Calculated properties

At the r²SCAN+rVV10 level, Os lattice-matched in-plane to an Ta(100) substrate (remark: this method missed its lab check on wetting) shows an energy per atom to add monolayer 1 from the unstrained bulk metal (negative if it wets) of -0.33 eV, an energy per atom to add monolayer 2 from the unstrained bulk metal of 1.10 eV, an energy per atom to add monolayer 3 from the unstrained bulk metal of 0.95 eV, a change in surface energy from the first monolayer, against the bulk metal of -0.49 J/m², a binding energy per atom of the first monolayer against free atoms (positive if bound) of 8.89 eV and an energy per atom to bury the first monolayer under the substrate's top layer of -0.03 eV.

According to PBEsol, gamma TiAl (r²SCAN geometry) has a ballistic conductance per area (across the (001) plane) of 0.730 ×10¹⁵ S/m², a ballistic conductance per area (across the (100) plane) of 0.871 ×10¹⁵ S/m², a ballistic conductance per area (across the (110) plane) of 0.878 ×10¹⁵ S/m², a ballistic conductance per area (across the (101) plane) of 0.871 ×10¹⁵ S/m² and a ballistic conductance per area (across the (111) plane) of 0.877 ×10¹⁵ S/m².

According to r²SCAN, P migration by the interstitial mechanism in CuAl2 (I4/mcm) (at the highest saddle for diffusion in three dimensions, P next to 3 Cu and 3 Al, host Al displaced off the lattice sites) has a Bader charge of P of -1.60 e and a Bader volume of P of 21.0 Å³.

According to rev-vdW-DF2//r²SCAN+rVV10, MoOCl4 adsorbed on a full inhibitor layer of trimethoxy(propyl)silane (bound by Si(nPr)(OMe)3 → SiC5H13O2* + CH2O* + ½ H2; 2.0 per nm²), less one molecule per cell, on clean Mo(110) (1.54 nm² surface unit cell) (remark: not checked against measurements; its electronic state is in doubt) has a molecular adsorption energy (negative if bound) of -6.19 eV.

At the RPBE level, the Σ5 (210)[001] symmetric tilt grain boundary in L12 Al3Sc (remark: not checked against measurements) shows a grain boundary energy of 0.788 J/m².

At the r²SCAN+rVV10//rev-vdW-DF2 level, TiSi (100) (No. 62) (outer planes as cut: Ti/Si/Si/Ti at depths of 0.0/0.9/1.4/2.3 Å, axes: 6.5 × 3.6 × 5.0 Å) (remark: not checked against measurements) shows a surface energy of 2.71 J/m2.

At the HSE06 on r²SCAN+rVV10 geometries level, a free-standing (001) slab of monoclinic (P21/c) ZrO₂ with 6 cation layers (3 H₂O adsorbed on each surface per 27 Å² cell) (remark: the same calculation in r2SCAN+rVV10 missed its lab check) shows a surface energy (mean of both faces, relative to the crystal and free H2O at 0 K) of -0.25 J/m2 and an energy change from the bare film (per H2O taken up, negative if favorable) of -0.964 eV.

According to rev-vdW-DF2, CH₃CH(CH₃)CH(CH₃)CH₃ adsorbed on CsCl-type RuSi(110) with Ru/Si termination has a longest C-C bond length within the adsorbate of 1.54 Å and a C-H bond length within the adsorbate of 1.14 Å.

At the LAK ΔSCF on r²SCAN geometries level, a Ga atom (neighbours O at 1.75, 1.77 and 1.79 Å; nearest metal Zn at 3.19 Å; 2.48 Å from the defect) at an O vacancy (charge +2; the missing O was bonded to 2 In and 1 Ga; nearest metals In at 2.4 Å, Ga at 2.5 Å, In at 2.6 Å, Ga at 3.2 Å and In at 3.4 Å) in low-density a-InGaZnO₄ (ρ = 5.24 g/cm³) (remark: not checked against measurements; a learned potential made the glass; without the cell's charged background, about 0.2 eV higher per unit of positive charge) shows a core-level Ga 2p binding-energy shift (relative to its element's mean in the defect-free film) of 1.60 eV.

At the LDA level, La-doped m-HfO₂ (P21/c), 6.25 cat% La, with 1.56% compensating O vacancies (on a (111) polar-phase template at +2% epitaxial strain, in its own energetically favored orientation, one Hf₃₀La₂O₆₃ quasirandom configuration) (remark: not checked against measurements) shows a calculated band gap (counting any defect levels) of 3.56 eV.

According to harmonic transition-state theory on RPBE//rev-vdW-DF2, the reaction N2O* → NO* + N* on Ru(0001) has a log10 of the forward rate constant in s⁻¹ (200 °C) of 12.4, a log10 of the forward rate constant in s⁻¹ (300 °C) of 12.5, a log10 of the forward rate constant in s⁻¹ (400 °C) of 12.5, a log10 of the backward rate constant in s⁻¹ (300 °C, per site at unit coverages) of -6.8 and a log10 of the reaction probability per collision from the gas (300 °C) of -2.4.

According to r²SCAN, an O-on-C substitution in 4H-SiC (No. 186) (energetically preferred configuration in each charge state) (remark: not checked against measurements) has a lowest principal value of the elastic dipole (positive if it expands the crystal) (charge +2, Fermi level at the valence band top) of -7.9 eV, a middle principal value of the elastic dipole (positive if it expands the crystal) (charge +2, Fermi level at the valence band top) of 1.5 eV and a highest principal value of the elastic dipole (positive if it expands the crystal) (charge +2, Fermi level at the valence band top) of 1.5 eV.

According to ωB97M-V//r²SCAN+rVV10, SiCl₄ adsorbed on β-Si₃N₄(0001) carrying 6.0 Cl atoms and 6.0 NH groups per square nanometre (adsorbed without dissociation, 0.67/nm²) (remark: not checked against measurements) has an adsorption energy (negative if bound) of -0.36 eV.

According to r²SCAN+rVV10, the reaction O-Hf(NEtMe)3* + H2O → O-Hf(NEtMe)2(OH)* + HNEtMe (co-reactant's ligand exchange; following O-H* + Hf(NEtMe)4 → O-Hf(NEtMe)3* + HNEtMe; the grafted Hf is bonded to one O and two OH of the surface) on (0001)-oriented α-Al₂O₃ with a hydroxylated surface, 15.3 bridge-bonded OH per nm² (surface cell area 1.37 nm²) has a zero-point correction to the activation barrier (from the adsorbed state) of -0.13 eV, a zero-point correction to the transition-state energy (relative to the separated reactants) of -0.04 eV, a zero-point correction to the adsorption energy before reaction of 0.09 eV and a zero-point correction to the reaction energy (from the separated reactants to the separated products) of 0.12 eV.

At the optB88-vdW//PBE0-D3(BJ) level, the gas-phase reaction TaF5 → TaF4 + F shows a reaction enthalpy at 298 K of 598.2 kJ/mol.

According to r²SCAN on PBEsol geometries, randomly placed Mo atoms on Si sites in MoSi2 (I4/mmm) (5.8 per 100 lattice sites, or 9% of the Si sites) (remark: run without spin, though such a defect may be magnetic) has a density of states at the Fermi level of 0.23 states/(eV atom).